Computed values

TeSe2 [P21] by r2SCAN with spin–orbit coupling (remark: The undoped crystal's own electrons and holes change the coefficient by 10 μV/K or more up to 10¹⁸ per cm³ at 900 K, and the second set's often at heavier doping and lower temperature too. Those values hang on the gap, and on giving electrons and holes the same relaxation time. r2SCAN usually makes a gap too narrow. HSE06 gives these bands a gap of 1.25 eV) => intrinsic Seebeck coefficient at 600 K 199 μV K⁻¹, intrinsic Seebeck coefficient at 900 K 161 μV K⁻¹
Be2Sn2As3P [C2] by HSE06 with spin–orbit coupling => thermopower S (undoped, best-conducting direction, 600 K) -75 μV K⁻¹, thermopower S (undoped, best-conducting direction, 900 K) -52 μV K⁻¹, undoped Seebeck coefficient along the second-best conducting direction at 600 K -192 μV K⁻¹, undoped Seebeck coefficient along the second-best conducting direction at 900 K -120 μV K⁻¹, Seebeck coeff. (intrinsic, 3rd most conductive direction, 600 K) 575 μV K⁻¹, Seebeck coeff. (intrinsic, 3rd most conductive direction, 900 K) 402 μV K⁻¹
Cs₂Ni₃Se₄ [#69] by r2SCAN with spin–orbit coupling (remark: The undoped crystal's own electrons and holes change the coefficient by 10 μV/K or more up to 10¹⁸ per cm³ at 600 K and up to 10¹⁹ at 900 K, and the second set's often at heavier doping and lower temperature too. Those values, of which some even have their sign reversed, hang on the gap, and on giving electrons and holes the same relaxation time. r2SCAN usually makes a gap too narrow. HSE06 gives these bands a gap of 1.93 eV) => undoped a-axis Seebeck coefficient at 600 K -177 μV K⁻¹, undoped a-axis Seebeck coefficient at 900 K -185 μV K⁻¹, Seebeck coefficient S_b of the undoped material at 600 K 1 μV K⁻¹, Seebeck coefficient S_b of the undoped material at 900 K -93 μV K⁻¹, thermoelectric power of the undoped crystal parallel to the c axis at 600 K -877 μV K⁻¹, thermoelectric power of the undoped crystal parallel to the c axis at 900 K -612 μV K⁻¹
YAsS [Pnma] by r2SCAN with spin–orbit coupling (remark: The undoped crystal's own electrons and holes change the coefficient by 10 μV/K or more up to 10¹⁹ per cm³ at 300 K, up to 10¹⁹ at 600 K and up to 10²⁰ at 900 K, and the second set's often at heavier doping and lower temperature too. Those values, of which some even have their sign reversed, hang on the gap, and on giving electrons and holes the same relaxation time. r2SCAN usually makes a gap too narrow. HSE06 gives these bands a gap of 0.09 eV) => undoped a-axis Seebeck coefficient at room temperature 182 μV K⁻¹, undoped a-axis Seebeck coefficient at 600 K 106 μV K⁻¹, undoped a-axis Seebeck coefficient at 900 K 115 μV K⁻¹, Seebeck coefficient S_b of the undoped material at room temperature -112 μV K⁻¹, Seebeck coefficient S_b of the undoped material at 600 K -79 μV K⁻¹, Seebeck coefficient S_b of the undoped material at 900 K -73 μV K⁻¹
Se [C2221] by HSE06 with spin–orbit coupling => intrinsic Seebeck coefficient at 900 K -155 μV K⁻¹
Ca₅As₄ [#64] by r2SCAN with spin–orbit coupling (remark: The undoped crystal's own electrons and holes change the coefficient by 10 μV/K or more up to 10¹⁹ per cm³ at 600 K and up to 10²⁰ at 900 K, and the second set's often at heavier doping and lower temperature too. Those values, of which some even have their sign reversed, hang on the gap, and on giving electrons and holes the same relaxation time. r2SCAN usually makes a gap too narrow. HSE06 gives these bands a gap of 0.80 eV) => thermoelectric power of the undoped crystal parallel to the c axis at room temperature 0 μV K⁻¹, thermoelectric power of the undoped crystal parallel to the c axis at 600 K -32 μV K⁻¹, thermoelectric power of the undoped crystal parallel to the c axis at 900 K -55 μV K⁻¹
WMoS4 [P-3m1] by HSE06 with spin–orbit coupling => undoped a-axis Seebeck coefficient at 900 K -99 μV K⁻¹
AgZn2InTe4 [I-42m] by r2SCAN with spin–orbit coupling (remark: The undoped crystal's own electrons and holes change the coefficient by 10 μV/K or more up to 10¹⁸ per cm³ at 900 K, and the second set's often at heavier doping and lower temperature too. Those values hang on the gap, and on giving electrons and holes the same relaxation time. r2SCAN usually makes a gap too narrow. HSE06 gives these bands a gap of 1.28 eV) => intrinsic Seebeck coefficient at 600 K -499 μV K⁻¹, intrinsic Seebeck coefficient at 900 K -322 μV K⁻¹